| Formula | Symmetry | Functional | Remark | Theoretical absorption edge offset above E_g [eV] | Lowest photon energy with direct absorption coefficient α_dir ≥ 10 μm⁻¹ [eV] | Direct-transition absorption coefficient α(589 nm) [per μm] | Photovoltaic efficiency limit of a 0.5 μm film from direct optical transitions [%] |
|---|---|---|---|---|---|---|---|
| Ca2ScPaN4 | P2/m | r2SCAN shifted to the HSE06 gap | - | 0.27 | 2.94 | 0.00 | 13.9 |
| Cs2RuF6 | I4/mmm | r2SCAN shifted to the HSE06 gap | - | 1.59 | 6.38 | 0.00 | 0.5 |
| CsAuNpTe3 | Cmcm | r2SCAN+rVV10 shifted to the HSE06 gap | - | 0.45 | 1.64 | 17 | 20.5 |
| NaLiPbSe2 | C2/m | r2SCAN+rVV10 shifted to the HSE06 gap | - | 0.24 | 2.84 | 0.00 | 14.4 |
| AgSnSbS4 | Imma | r2SCAN shifted to the HSE06 gap | - | 1.12 | 1.73 | 7.4 | 4.1 |
| CsCuHgF6 | Imma | r2SCAN shifted to the HSE06 gap | - | 0.33 | 3.41 | 0.00 | 4.5 |
| Li2Dy2ZrS6 | C2/m | r2SCAN shifted to the HSE06 gap | 4f levels left out | 0.67 | 3.43 | 0.00 | 2.5 |
| Li3Mg2USe6 | C2/m | r2SCAN shifted to the HSE06 gap | - | 0.21 | 2.52 | 0.00 | 15.0 |
| rhombohedral Sb2Se3 | R-3m | r2SCAN+rVV10 shifted to the HSE06 gap | - | 0.39 | 1.25 | 66 | 5.3 |
| NiSnTeO6 | P-31c | r2SCAN+U shifted to the HSE06 gap | - | 0.65 | 4.38 | 0.00 | 5.5 |
| Tl2TeI4Cl2 | C2/m | r2SCAN+rVV10 shifted to the HSE06 gap | - | 0.25 | 2.47 | 0.00 | 14.1 |
| CsNiRuBr6 | P312 | r2SCAN+U+rVV10 shifted to the HSE06 gap | - | 0.11 | 3.39 | 2.0 | 14.1 |